WBSe3 (R-3m); r2SCAN+rVV10; phonon MFP at 50% of cumulative κ$_{L}$ at room temperature from the Boltzmann transport equation with r2SCAN: 168.8 nm; isotopically pure average lattice thermal conductivity at room temperature (r2SCAN, BTE): 72.11 W m-1 K-1; 4-phonon to total scattering rate ratio for heat-carrying modes (phonon BTE, r2SCAN, 300 K): 2.8 %
orthorhombic manganese silicon nitride (Pna2$_{1}$); DFT-r2SCAN; phonon MFP at 50% of cumulative κ$_{L}$ at room temperature from the Boltzmann transport equation with r2SCAN: 496.1 nm; 4-phonon to total scattering rate ratio for heat-carrying modes (phonon BTE, r2SCAN, 300 K): 4.9 %; r2SCAN gain in phonon thermal conductivity at room temperature with all elements monoisotopic: 0.2 %